Simulation summary

| Crystal | Space group | Functional | Result |
|---|---|---|---|
| Dy2Rh3Si5 | Ibam | r²SCAN | Dy-5d N(EF) per eV per Dy atom 0.47; Rh-4d N(EF) per eV per Rh atom 0.38; Si-3p N(EF) per eV per Si atom 0.25 |
| AsPd5 | C2/m | r²SCAN | Pd-4d N(EF) per eV per Pd atom 0.43; As-4s N(EF) per eV per As atom 0.085; As-4p N(EF) per eV per As atom 0.40 |